First-principles data

CaNiSn in #129 by r²SCAN => lowest ω_opt(Γ) (< 0 if imaginary) 29.77 cm-1
BaIn2O4 in #141 by r²SCAN => formation enthalpy -2.11 eV/atom
Li3CrMo2O6 in #12 by vdW-DF-cx (remark: not the ground state; doubtful) => volume per atom 8.9 Å³ per atom
Ag2SO2 in #43 by HSE (remark: doubtful: it includes the strain energy of another functional's geometry) => formation enthalpy 0.40 eV/atom
EuIrCuZn in R3m by r²SCAN => volume per atom 19.9 Å³ per atom
CaAgSi3 in #107 by LDA => D(E) averaged from about 0.2 eV below to about 0.2 eV above E_F 0.221 states/eV per atom
ordered Sr0.5Ca0.5Y2Ag2Au in #44 by GGA-PBEsol => K_0 64 GPa
ZnGa3 in #187, on the lattice of ZnAl3 by PET-OMAD-S (machine-learned potential) => lowest ω_opt(Γ) (< 0 if imaginary) -39.35 cm-1
Zn3AsBr3 in Pm by r²SCAN => lattice parameter a 6.700 Å, b 4.101 Å, c-axis lattice parameter 7.001 Å, crystallographic density D_x 4.409 g/cc, average nearest-neighbor distance 2.434 Å, conventional unit-cell parameter β 90.64 deg
Zr3Cu2NiGa3 in #189 by PET-OMat-S (machine-learned potential) => elastic constant C44 89.39 GPa, ν_VRH 0.280, speed of sound (longitudinal, polycrystalline) 5.205 km/s, S-wave velocity of the polycrystalline material 2.877 km/s, θ_D from the mean sound velocity 376.8 K
SrYGa4 in #216 by r²SCAN => D(E) averaged from about 0.4 eV below to about 0.4 eV above E_F 0.450 states/eV per atom, highest Γ-point phonon frequency of the simulation cell 210.0 cm-1
ordered Rb0.2Cs0.8F in #12 by PET-MAD-S 1.6 (machine-learned potential) => θ_D from the mean sound velocity 179.1 K
Cd4ZnS5 in I-4m2 by GGA-PBEsol (remark: doubtful) => ε_s 9.8
ordered Mg0.5Cd0.5Se0.5S0.5 in #25, -2.25% biaxial strain in the (001) plane, other dimensions held by GGA-PBEsol (remark: without LO-TO splitting) => highest phonon wavenumber at q = 0 (without LO–TO splitting) 285 cm-1
CoPb2 in #140 by HSE => volume per atom 20.3 Å³ per atom
VPd2Au in Fmmm by GGA-PBEsol => crystallographic density D_x 12.99 g/cc, average nearest-neighbor distance 2.745 Å, lattice parameter a 5.490 Å, b 5.497 Å, c-axis lattice parameter 7.804 Å, average distance from the Au site to its 12 nearest neighbors 2.751 Å
ordered Mg0.75Zn0.25O in #166 by r²SCAN => lattice parameter a 2.983 Å, c-axis lattice parameter 29.18 Å, crystallographic density D_x 4.482 g/cc, average nearest-neighbor distance 2.100 Å
K2NaSbO4 in #82 by RPA@r2SCAN => formation enthalpy -1.77 eV/atom
cubic calcium metasilicate perovskite by r²SCAN => ε_s 19.9 [lab value: CaSiO3 (wollastonite, P-1): static permittivity = 6.17 (293 K)]
Ti2CAs in #166 by r²SCAN => D(E) averaged from about 0.2 eV below to about 0.2 eV above E_F 0.578 states/eV per atom, ⟨v_F⟩ 3.626 10⁵ m/s, free-carrier plasma energy averaged over all directions 4.139 eV, free-carrier plasma energy in the ab plane 4.942 eV, ρ × λ (directional average) 11.76 10⁻¹⁶ Ω m², (ρλ)_ab 8.288 10⁻¹⁶ Ω m²
LiZnPO4 in I-4, -1% uniaxial strain along [100] by HSE06+BSE => lowest direct exciton binding energy 1.257 eV, excitation energy of the lowest-lying bright excitonic state 5.893 eV, refractive index n at 589 nm with electron-hole interaction 1.697
ZrTiSe4 in C2/m by optB86b-vdW (remark: doubtful: it includes the strain energy of another functional's geometry) => formation enthalpy -1.24 eV/atom
PdInO2 in #194 by GGA-PBEsol => elastic constant C33 409.6 GPa, elastic constant C44 27.01 GPa, ν_VRH 0.359, speed of sound (longitudinal, polycrystalline) 5.165 km/s, S-wave velocity of the polycrystalline material 2.420 km/s, θ_D from the mean sound velocity 337.7 K
MnIn in #191 by HSE => magnetization M 2.00 Bohr magnetons per atom